DFT results

Within rev-vdW-DF2, the SiN(C(CH₃)(NCH₃))(CH₃) adsorbate on the Cu(111) slab is found to have a shortest bond from adsorbate N to surface Cu of 2.08 Å, a shortest bond from adsorbate Si to surface Cu of 2.21 Å, a longest C-N bond length within the adsorbate of 1.46 Å, a C-C bond length within the adsorbate of 1.51 Å and a N-Si bond length within the adsorbate of 1.77 Å.